- ZnSiO$_3$ (zinc metasilicate) (space group C2/m): PBE mean distance from Zn to its 6 nearest neighbours 2.263 Å